Computed values

## an antiparallel bilayer of MgBr2 on GaSe in AbbA AcB stacking, sites lettered from the bottom, anions in capitals, strained to a common lattice
HSE06-D3(BJ) on r2SCAN+rVV10 geometries results
remark: not checked against measurements; sensitive to the layer spacing, which this method didn't relax
relative energy ΔE referenced to AbbA BaC stacking: 78.86 meV per unit cell

## bilayer of ZrSSe (S-Zr-Se from the bottom) on GaSe with its upper layer shifted 5/12 of the cell's long diagonal from AbbA AcB stacking, letters from the bottom, anions uppercase, strained to a common lattice, AbbA BaC reached at 1/3
r2SCAN+rVV10 results
remark: not checked against measurements
relative energy ΔE referenced to AbbA BaC stacking: 5.52 meV per unit cell
van der Waals gap (distance between facing atomic planes): 3.256 Å
electrostatic potential jump from the vacuum below to the vacuum above: -125.5 mV